Simulation summary

[r2SCAN+rVV10] Y8FeGa2(110) (space group C2/m, monoclinic), 9.5 Å slab: surface energy = 1.16 J/m²
[WC] Ba4PbAt4(110) (space group C2/m, monoclinic), 9.6 Å slab (remark: doubtful: it includes the strain energy of another functional's geometry): surface energy = 0.35 J/m²
[r2SCAN+rVV10] β-ZnMoO4(001), 9.7 Å slab: surface energy = 1.10 J/m²
[PBEsol+D3(BJ)] LiMgInO3(010) (space group Imm2, orthorhombic), 10.7 Å slab (remark: doubtful: it includes the strain energy of another functional's geometry): surface energy = 1.36 J/m²